Compound	Functional	Nearest-neighbor W distance at the lowest-energy site [Å]	Adsorption height at the most stable site, measured from the clean surface's topmost atom [Å]	Bader charge at the lowest-energy site [e]	Absolute Hirshfeld spin moment of the adatom at its most stable site [Bohr magnetons]
Ti adatom on W(211)	DFT (PBEsol)	2.55	1.20	0.82	0.00